Computed values

When a surface Al atom (bonded to F and 4 O, and to N of the adsorbate; 1.7 Å below the adsorbate-free surface's top heavy atom) beside intact adsorbed NH3 on F-terminated amorphous Al2O3 (7.2 F nm⁻²) (coverage 0.90 × 10¹⁴ cm⁻²) is calculated with r²SCAN ΔSCF on r²SCAN+rVV10 geometries (remark: its lab check passed, but had no case like this; one small patch, and a learned potential made the glass; the surface is metastable, as it has a lower form; a bond of the surface opens), the ΔBE(Al 2p3/2) vs. the substrate peak is 0.55 eV, the ΔBE_initial(Al 2p3/2) vs. substrate peak is 0.36 eV and the final-state component of the Al 2p3/2 CLS (referenced to the substrate line) is 0.19 eV.